monoclinic ZrO2, substitutional N on the O site, O site, CN = 3 (Zr), d_avg = 2.09 Å, M = 1 μB (q = +4), 0 μB (q = +3), metastable at q = +3 | r²SCAN (remark: it has rearranged away from the named sites; one charge is never the lowest (negative U); this method missed its lab check) | (4+/3+) level relative to the valence band maximum: 1.03 eV | (4+/3+) level's depth below the conduction band minimum: 3.13 eV
substitutional Ru on the Se site in freestanding 2H-MoSe2 monolayer | dielectric-dependent range-separated hybrid r2SCAN (remark: such values missed their lab check) | (+/0) level relative to the valence band maximum: 0.65 eV | (+/0) level's depth below the conduction band minimum: 1.79 eV | charge-state transition energy E(+1/0) on the absolute vacuum scale: -5.33 eV | (0/-) level relative to the valence band maximum: 2.02 eV | (0/-) level's depth below the conduction band minimum: 0.41 eV | charge-state transition energy E(0/-1) on the absolute vacuum scale: -3.96 eV
diamond (C), Mg on a lattice site adjacent to Si on a lattice site, lowest-energy configuration for each charge state | DD-r2SCAN | (0/-) level relative to the valence band maximum: 4.32 eV | shift per unit pressure of the (0/-1) defect level measured from the valence band edge, ET − EV: 10 meV/GPa | pressure coefficient of the (0/-1) transition level relative to the conduction band, as depth below the CBM: -4 meV/GPa
cubic GaP, substitutional Pb on the Ga site | DD-RSH-CAM (remark: spin-orbit coupling matters here, and is left out; a charge may not be stable; this method missed its lab check) | (+/0) level relative to the valence band maximum: 1.77 eV | (+/0) level's depth below the conduction band minimum: 0.54 eV | (0/-) level relative to the valence band maximum: 1.99 eV | (0/-) level's depth below the conduction band minimum: 0.32 eV
rutile SnO2 (P42/mnm), Nb on Sn's site next to Zn on Sn's site, in its lowest form at each charge | DD-r2SCAN (remark: not checked against measurements) | (+/0) level relative to the valence band maximum: 1.09 eV | shift per unit pressure of the (+1/0) defect level measured from the valence band edge, ET − EV: -5 meV/GPa | pressure coefficient of the (+1/0) transition level relative to the conduction band, as depth below the CBM: 59 meV/GPa
diamond cubic Si (Fd-3m), Pt on a lattice site adjacent to Sn on a lattice site, lowest-energy configuration for each charge state | HSE06 (remark: the spin is unsure) | (+/0) level relative to the valence band maximum: 0.35 eV | shift per unit pressure of the (+1/0) defect level measured from the valence band edge, ET − EV: -8 meV/GPa | pressure coefficient of the (+1/0) transition level relative to the conduction band, as depth below the CBM: -10 meV/GPa
HfZrO4 (Pc), N in an interstitial position, N↑ − N↓ equivalent to 0 μB at q = -1 and 1 μB at q = -2 | HISS (remark: one charge is never the lowest (negative U); this method missed its lab check) | (-/2-) level relative to the valence band maximum: 4.89 eV | (-/2-) level's depth below the conduction band minimum: 1.60 eV
rhombohedral perovskite LaAlO3, substitutional Zn on the Al site, lowest-energy configuration for each charge state | HSE06 (remark: not checked against measurements) | (0/-) level relative to the valence band maximum: 0.46 eV